First-principles data

DFT (r2SCAN) gives Hf₂OBr₅ [I4/mmm] an energy of formation of -1.83 eV/atom.
DFT (LDA) predicts that Mn2PbAl [P4/mmm] (remark: doubtful: it includes the strain energy of another functional's geometry) has an energy of formation of 0.30 eV/atom.
rev-vdW-DF2 predicts that Ag₂TiBr₆ [R3̄] has an energy of formation of -1.00 eV/atom.
DFT (r2SCAN) gives LuAgMo₂O₈ [P3̄m1] an energy of formation of -2.27 eV/atom.